Simulation summary

formula  symmetry  case  functional  result
monoclinic Zn₆SSe₂Te₃  Cm  -  HSE06  theoretical largest gap near E_F 1.379 eV; theoretical electronic gap between occupied and empty levels 1.379 eV
monoclinic CoMg₁₃  C2/m  neutral magnesium vacancy defect (site 1 of 5), 28-atom cell  HSE06  density of states within about 0.4 eV of the Fermi energy 0.343 states/eV per atom
Pd₃Ta  -  thin (101̄0)-oriented layer, about 14 Å thick ({10-10} on the underlying hexagonal axes), with Pt for the outermost Pd  r2SCAN  density of states within about 0.2 eV of the Fermi energy 0.538 states/eV per atom
tetragonal Ga₂CdSiAs₄  I4̄2m  -  PET-OMat-S (machine-learned potential)  elastic constant C44 42.05 GPa; maximum zone-centre vibrational frequency of the computational cell 366.2 cm⁻¹; Hill-averaged Poisson ratio 0.262; longitudinal acoustic velocity (polycrystalline average) 4.549 km s⁻¹; aggregate shear-wave velocity V_S 2.584 km s⁻¹; Debye temperature Θ_D from the average sound velocity 295.0 K